Calculated properties

Within PBEsol, the (001) surface of rock-salt ZrN (space group Fm-3m) (4.6 Å film) is found to have a mean distance to the nearest neighbour of 2.206 Å, a distance between the film's outermost nuclei of 2.296 Å and a shortest distance between two atoms of 2.206 Å.

Within GFN1-xTB (tight binding), a S(Mo)[0] center in MoTiS3Se (space group P3m1, trigonal) (supercell size: 24 atoms) (remark: doubtful: it relaxed to a cell whose proportions differ from the given one's by over 8%) is found to have a density of states within about 0.4 eV of the Fermi level of 0.601 states/eV per atom.

TaP (space group I41md, tetragonal) was studied in PBE, where its volume equals 15.9 Å³ per atom.

A Mg(Zn) center (next to 5 Pt and 1 Zn) in Zn3Pt3Ge2 (space group Pm, monoclinic) (substituted fraction x = 1/12) was studied in MACE-MPA-0 (machine-learned potential) (remark: doubtful: it relaxed to a cell whose proportions differ from the given one's by over 8%), where its substitution energy equals -0.54 eV.

Within HSE06@PBE, a 2D sheet of ordered In0.5Ga0.5Se (space group R3m, rhombohedral) (layer count 3) is found to have a calculated band gap of 1.34 eV.

Within PBEsol, the (1 0 0) face of ThCr2Si2-type Fe2BaAs2 (film 5.9 angstroms in thickness) is found to have a net magnetic moment of 0.71 μB per atom.

A neutral In vacancy (next to 2 In and 6 Ta) in Ta6In5 (space group P63/mmc) (44-atom cell) was studied in PBE, where its mean outward shift of the defect site's first shell of neighbours equals -0.044 Å and its largest shift of a host atom equals 0.164 Å.

The (0 1 0) face of AlBN2 (space group Cm, monoclinic) (film 5.4 angstroms in thickness) was studied in PBEsol, where its calculated band gap equals 2.16 eV.